Computed values

formula & space group & method & remark & mean electron mass [electron masses] \\
\hline
CdZn₃SeTe₃ & Pmm2 & r2SCAN+rVV10 & - & 0.11 \\
YInS₃ (yttrium indium sulfide) & Cmc2₁ & r2SCAN+D3(BJ) & - & 0.44 \\
Cs₂SeI₄ & I4/mmm & HISS & - & 0.57 \\
LiZnSBr & P3m1 & r²SCAN & - & 0.24 \\
BSi₂P & I4̄2d & PBEsol & doubtful: the gap is so narrow that the bands may be inverted & 0.29 \\
Ge₃Sn₂SeTe₄ & I4mm & TASK & doubtful: the gap is so narrow that the bands may be inverted & 0.34 \\
RbTlCu₂I₄ (rubidium thallium copper iodide) & I222 & r²SCAN & - & 3.08 \\
BiSbTe₃ & Pmn2₁ & rVV10 & - & 0.10 \\
BeZnSi₂As₄ & I4̄2m & LDA & - & 0.16 \\
Rb₂LiIrI₄Br₂ & C2/m & vdW-DF2 & - & 0.98 \\
CdMg2S2O & Cm & PBEsol & - & 0.21 \\
FrSr₂F₅ (francium strontium fluoride) & I4/mmm & HSE06 & - & 0.49 \\
YHfTaO₆ (yttrium hafnium tantalum oxide) & P4₂nm & r2SCAN+D3(BJ)-ATM & - & 1.72 \\
scandium orthoniobate & I4₁/a & r²SCAN & - & 1.84 \\
ScBi2O4Br & P4/mmm & rMS-RPBEl & - & 0.25 \\
NaLiBe₂P₂ (sodium lithium beryllium phosphide) & P3̄m1 & r²SCAN & - & 0.43 \\
In₃NbS₄ (indium niobium sulfide) & I4̄3m & r²SCAN & doubtful & 1.19 \\
GaScGe₂O₇ & C2 & PBEsol & - & 0.37 \\
Mg₂Pb₂SSe₃ & P3m1 & MGGAC & - & 0.49 \\
Cd₃Mg₂SeTe₄ & I4̄m2 & r2SCAN+rVV10 & - & 0.13 \\
ZrGeO4 & I-4m2 & r²SCAN & - & 0.59 \\
ZnIn2SnO6 & R3 & PBEsol+D3 & - & 0.16 \\
ScInS₂ (scandium indium sulfide) & R3m & BLYP & - & 0.46 \\
Cs2NaLiTeSe & I212121 & optB88-vdW & - & 0.24 \\
InB₄N₅ & I4̄m2 & SG4 & doubtful & 5.76 \\
Al₄NAs₂P & I4̄ & HSE06 & - & 0.24 \\
Hg₃GeS₄ & P1 & LDA & - & 0.38 \\
In₃Al₂P₅ (indium aluminum phosphide) & I4̄m2 & PBEsol & - & 0.16 \\
PbGe₄S₂Se₃ & R3m & HSE06 & - & 0.24 \\
HgCd₂S₂Se & I4̄m2 & GLLB-SC & - & 0.09 \\
BAl₄Sb₅ & Cm & HSE06 & - & 0.28 \\
Mg₄CdTe₅ (magnesium cadmium telluride) & I4̄m2 & r²SCAN & - & 0.19 \\